DFT results

formula, symmetry, system, method, remark, E(4+/2+) - E_VBM [eV], E_CBM - E(4+/2+) [eV]
Bi3SbTe6, R-3m, "Si_i defect, an ordered alloy", DD-RSH-CAM, "a lower state may be missing; spin-orbit coupling matters here, and is left out; a charge may not be stable; this method missed its lab check", 0.18, 0.38